DFT results

compound	system	functional	remark	e²qQ/h (⁹¹Zr) [MHz]	site spin magnetisation (Voronoi-cell integration) [electrons]
monoclinic zirconium oxide	substitutional Ga on the Zr site next to substitutional Nb on the Zr site, charge +1, spin 1/2, about C1 symmetry, nucleus: Zr with 7 O at 2.04 to 2.31 Å, 2.31 Å from the atom with the most spin	r2SCAN on HSE06 geometries	a lower, rearranged state exists	-28.3	-0.012